formula, theory, remark, result
reaction Ni(cyclo[CCHCHCHCH])(NO)* → Ni(NO)* + cyclo[CCHCHCHCH]* on Ni-terminated δ-Ni2Si(100) (axes b < a < c), rev-vdW-DF2, -, "Ni-C bond length in the transition state (breaking bond) 2.66 angstrom; transition-state imaginary-mode wavenumber with immobile slab atoms, sign dropped 111 cm^-1; q_ads(TS), net Bader charge -0.84 e; ΔE_ZPE‡ for the forward reaction -0.03 eV"
reaction Ni(cyclo[CCHCHCHCH])(NO)* → Ni(NO)* + cyclo[CCHCHCHCH]* on Ni/Si-terminated NiSi(111), rev-vdW-DF2, -, "Ni-C bond length in the transition state (breaking bond) 2.64 angstrom; transition-state imaginary-mode wavenumber with immobile slab atoms, sign dropped 67 cm^-1; q_ads(TS), net Bader charge -1.43 e; ΔE_ZPE‡ for the forward reaction -0.01 eV"
the reaction Ni(CH3)Cl* + H* → NiCl* + CH4* on Al/Ni-terminated NiAl(110), rev-vdW-DF2, "the saddle is only one stage's, and another may be higher; DFT didn't follow the whole path", "Ni-C bond length in the transition state (breaking bond) 1.99 angstrom; C-H bond length in the transition state (forming bond) 1.68 angstrom; transition-state imaginary-mode wavenumber with immobile slab atoms, sign dropped 397 cm^-1; q_ads(TS), net Bader charge -0.92 e; ΔE_ZPE‡ for the forward reaction 0.02 eV"